Computed values

Within PET-MAD-S 1.6 (machine-learned potential), La<sub>2</sub>Pd<sub>2</sub>Cd (space group P4/mbm, tetragonal) is found to have a lowest Γ-point phonon frequency excluding acoustic modes (imaginary reported as negative) of 42.08 cm⁻¹.

Within PBE+D3(BJ), Al4Te2SeS (space group P3m1) is found to have a lowest Γ-point phonon frequency excluding acoustic modes (imaginary reported as negative) of 23.30 cm⁻¹.

Within MACE-MPA-0 (machine-learned potential), Ti<sub>2</sub>Mo<sub>3</sub>Ni (space group Cm, monoclinic) is found to have a lowest Γ-point phonon frequency excluding acoustic modes (imaginary reported as negative) of -54.08 cm⁻¹.

Within DFT (PBEsol), L12 FeNi3 (space group Pm-3m) is found to have a lowest Γ-point phonon frequency excluding acoustic modes (imaginary reported as negative) of 208.9 cm⁻¹.

Pb<sub>2</sub>MgS<sub>2</sub>Se (space group P-3m1, trigonal) was studied in DFT (PBE), where its lowest Γ-point phonon frequency excluding acoustic modes (imaginary reported as negative) equals 48.37 cm⁻¹.

YAg2ScH8 (space group I-4) was studied in PET-MAD-S 1.6 (machine-learned potential), where its lowest Γ-point phonon frequency excluding acoustic modes (imaginary reported as negative) equals 53.51 cm⁻¹.

Within DFT (PBEsol), CaZn2P2 (space group P-3m1) (-2% uniaxial strain along [0001]) is found to have a lowest Γ-point phonon frequency excluding acoustic modes (imaginary reported as negative) of 93.22 cm⁻¹.

delafossite CuAlO<sub>2</sub> (space group R-3m, rhombohedral) was studied in optB88-vdW, where its lowest Γ-point phonon frequency excluding acoustic modes (imaginary reported as negative) equals 158.5 cm⁻¹.

Within SevenNet-0 (machine-learned potential), Ta<sub>4</sub>Ti<sub>3</sub>C<sub>7</sub> (space group Cm, monoclinic) is found to have a lowest Γ-point phonon frequency excluding acoustic modes (imaginary reported as negative) of 83.65 cm⁻¹.

Within PET-OMAD-S (machine-learned potential), ordered Zn<sub>0.75</sub>Hg<sub>0.25</sub>S<sub>0.25</sub>Se<sub>0.5</sub>Te<sub>0.25</sub> (space group Pm, monoclinic) is found to have a lowest Γ-point phonon frequency excluding acoustic modes (imaginary reported as negative) of 15.29 cm⁻¹.

ZnSiN<sub>2</sub> (space group R3m, rhombohedral) ((0001)-plane biaxial strain: +1.6%) was studied in DFT (PBE), where its lowest Γ-point phonon frequency excluding acoustic modes (imaginary reported as negative) equals 166.3 cm⁻¹.

Li<sub>2</sub>InFeO<sub>4</sub> (space group I-4m2, tetragonal) was studied in SevenNet-0 (machine-learned potential), where its lowest Γ-point phonon frequency excluding acoustic modes (imaginary reported as negative) equals 100.4 cm⁻¹.

HfZr<sub>2</sub>NbO<sub>8</sub> (space group P2/m, monoclinic) was studied in MACE-MPA-0 (machine-learned potential), where its lowest Γ-point phonon frequency excluding acoustic modes (imaginary reported as negative) equals -194.7 cm⁻¹.

Within MACE-MPA-0 (machine-learned potential), TiSi (space group Cmmm, orthorhombic) (+2% strain along the [010] axis, no transverse cell relaxation) is found to have a lowest Γ-point phonon frequency excluding acoustic modes (imaginary reported as negative) of 132.8 cm⁻¹.

Cd2HgS2Se (space group P3m1) was studied in MACE-MPA-0 (machine-learned potential), where its lowest Γ-point phonon frequency excluding acoustic modes (imaginary reported as negative) equals 25.14 cm⁻¹.

Within PET-MAD-S 1.6 (machine-learned potential), GeSc2Se2Te2 (space group R3m) is found to have a lowest Γ-point phonon frequency excluding acoustic modes (imaginary reported as negative) of 15.17 cm⁻¹.

SrPbF<sub>4</sub> (space group P4/mmm, tetragonal) was studied in DFT (PBEsol), where its lowest Γ-point phonon frequency excluding acoustic modes (imaginary reported as negative) equals 78.38 cm⁻¹, its mean clamped-ion dielectric constant equals 2.827, its n<sub>avg</sub> (long-wavelength limit, mean over directions) equals 1.681 and its Δn (n<sub>e</sub> − n<sub>o</sub>) equals -0.030.

ordered Cs<sub>0.25</sub>K<sub>0.75</sub>Cl (space group Pm-3m, cubic) ((001)-plane biaxial strain: +0.8%) was studied in DFT (PBE), where its lowest Γ-point phonon frequency excluding acoustic modes (imaginary reported as negative) equals 34.28 cm⁻¹.

Within MACE-MPA-0 (machine-learned potential), AgPd<sub>2</sub>Sn (space group Pmm2, orthorhombic) is found to have a lowest Γ-point phonon frequency excluding acoustic modes (imaginary reported as negative) of 50.55 cm⁻¹.

HfAuAl (space group F-43m) was studied in DFT (PBEsol), where its lowest Γ-point phonon frequency excluding acoustic modes (imaginary reported as negative) equals 163.6 cm⁻¹.

cubic CaZrO3 (space group Pm-3m) was studied in DFT (PBE), where its lowest Γ-point phonon frequency excluding acoustic modes (imaginary reported as negative) equals -167.9 cm⁻¹.

gamma-TiAl (space group P4/mmm, tetragonal) was studied in SCAN, where its lowest Γ-point phonon frequency excluding acoustic modes (imaginary reported as negative) equals 241.9 cm⁻¹.

YNi4Al (space group P-6m2) was studied in SevenNet-0 (machine-learned potential), where its lowest Γ-point phonon frequency excluding acoustic modes (imaginary reported as negative) equals 55.03 cm⁻¹.

Within PET-OMat-S (machine-learned potential), InBN<sub>2</sub> (space group P3m1, trigonal) is found to have a lowest Γ-point phonon frequency excluding acoustic modes (imaginary reported as negative) of -105.3 cm⁻¹.